crystal, system, functional, remark, nearest nonbonded approach of adsorbate Zr to surface H [Å], "largest Zr-N bond length change, adsorbed minus free molecule [Å]", "largest C-H bond length change, adsorbed minus free molecule [Å]"
"Zr(NMe2)4 adsorbed on GaN(0001), with NH2 on three in four of the top Ga atoms and NH3 on the rest", "adsorbed without dissociation, 0.95/nm²", r²SCAN+rVV10, the slab has an unscreened polarization field, 3.18, 0.034, 0.011